Computed values

formula & symmetry & system & functional & phonon frequency below which 50% of the heat is carried [cm-1] & phonon frequency below which 90% of the heat is carried [cm-1] \\
\hline
NiHfF6 & R-3 & evaluated at temperature T = 600 K & r2SCAN+U & 60 & 189 \\